{"compound": "Hf6RuIn2", "space_group": "P-62m", "system": "zinc at the indium position, 1 in 6", "method": "r2SCAN+SOC", "density of states within about 0.4 eV of the Fermi level [states/eV per atom]": 0.981}
{"compound": "calcium strontium orthosilicate", "space_group": "P2_1/m", "method": "hybrid DFT (HSE06)", "calculated widest gap near the Fermi level [eV]": 6.273, "calculated gap between filled and empty levels [eV]": 6.273}
{"compound": "In3Ga2As2Sb3", "space_group": "R3m", "system": "(11-20) surface, 6.6 Å film", "method": "hybrid DFT (HSE06)", "electron affinity [eV]": 4.32}
{"compound": "Sc4BiS2", "space_group": "P21/m", "system": "neutral Sc vacancy (4-fold site), 28-atom cell", "method": "DFT (r2SCAN)", "mean outward shift of the defect site's first shell of neighbours [Å]": 0.029, "largest shift of a host atom [Å]": 0.095}
{"compound": "UO2Cl", "system": "sheet", "method": "DFT (PBEsol)", "ionization energy [eV]": 5.70}
{"compound": "RhAu4", "space_group": "I4/m", "method": "DFT (PBEsol)", "calculated band gap [eV]": 0.00}
{"compound": "Fr3Bi", "system": "film, in (110) orientation,, about 10 Å thick", "method": "TM", "remark": "doubtful", "density of states within about 0.2 eV of the Fermi level [states/eV per atom]": 0.667}
{"compound": "potassium tetrafluorobromate", "space_group": "I4/mcm", "system": "selenium at the fluorine position, 1 in 16", "method": "evGW0@r2SCAN", "calculated widest gap near the Fermi level [eV]": 4.127, "calculated gap between filled and empty levels [eV]": 4.127}
{"compound": "GaAl5P6", "space_group": "P31m", "system": "neutral vacancy on the aluminum sublattice (site 1 of 2), 36-atom cell", "method": "DFT (r2SCAN)", "mean outward shift of the defect site's first shell of neighbours [Å]": -0.003, "largest shift of a host atom [Å]": 0.079}
{"compound": "Rh5AgIn4", "space_group": "P4/mmm", "method": "hybrid DFT (HSE06)", "calculated band gap [eV]": 0.00}
{"compound": "KZrSe2F", "space_group": "P2_1/m", "method": "SevenNet-l3i5+D3(BJ) (machine-learned potential)", "formation energy [eV per atom]": -1.99}
{"compound": "FeCo4Pt5", "space_group": "Pmmm", "system": "neutral vacancy on the platinum sublattice (site 2 of 3), 40-atom cell, from the pure elements", "method": "DFT (PBEsol)", "formation energy [eV]": 2.32}
{"compound": "(11-20)-oriented Al2PSb surface", "space_group": "R3m", "system": "10.3 Å film", "method": "BEEF-vdW", "remark": "doubtful: it includes the strain energy of another functional's geometry", "surface energy [J/m²]": 0.57}
{"compound": "Cu7GaAl4", "space_group": "P-1", "system": "neutral gallium-on-aluminum antisite defect (next to 4 Al and 8 Cu), 24-atom cell", "method": "DFT (r2SCAN)", "density of states within about 0.4 eV of the Fermi level [states/eV per atom]": 0.215}
{"compound": "BaSrTe2", "space_group": "R3m", "method": "PBEsol+D3(BJ)", "remark": "doubtful: it includes the strain energy of another functional's geometry", "formation energy [eV per atom]": -1.81}
{"compound": "(010)-oriented CuP4 surface", "space_group": "P2_1/c", "system": "7.3 Å film", "method": "r2SCAN+D3(BJ)-ATM", "density of states within about 0.2 eV of the Fermi level [states/eV per atom]": 0.315}
{"compound": "Zr2AuZn", "space_group": "I4/mmm", "system": "magnesium at the zinc position, 1 in 8", "method": "HSEsol", "density of states within about 0.4 eV of the Fermi level [states/eV per atom]": 0.797}
{"compound": "chromium tetraphosphide", "space_group": "C2/c", "method": "HISS", "remark": "doubtful", "calculated band gap [eV]": 0.87}
{"compound": "Hf3Zr3AuSb2", "space_group": "P-62m", "method": "DFT (PBEsol)", "density of states within about 0.2 eV of the Fermi level [states/eV per atom]": 0.588, "shear modulus (Hill average) [GPa]": 66.43, "Young's modulus (Hill average) [GPa]": 170.6, "elastic constant C11 [GPa]": 224.6, "elastic constant C12 [GPa]": 93.22, "elastic constant C13 [GPa]": 95.92}
{"compound": "LaIrAl6", "space_group": "P4/mmm", "system": "neutral Ir vacancy, 32-atom cell, from the pure elements", "method": "vdW-DF-cx", "remark": "doubtful: it includes the strain energy of another functional's geometry", "formation energy [eV]": 3.14}
{"compound": "(001)-oriented Cr2ZrS4 surface", "space_group": "C2/m", "system": "5.4 Å film", "method": "DFT (PBEsol)", "magnetic moment [μB per atom]": 0.51}
{"compound": "LaPd2Sn2", "space_group": "C2/m", "system": "(110) surface, 13.0 Å film", "method": "rev-vdW-DF2", "remark": "doubtful: it includes the strain energy of another functional's geometry", "surface energy [J/m²]": 1.19}
{"compound": "(10-10)-oriented Zr3RhNi2Ga3 surface", "space_group": "P-62m", "system": "12.0 Å film", "method": "HISS", "work function [eV]": 4.02}
{"compound": "(10-10)-oriented Y3IrPd2Al3 surface", "space_group": "P-62m", "system": "12.1 Å film", "method": "r2SCAN+SOC", "work function [eV]": 3.03}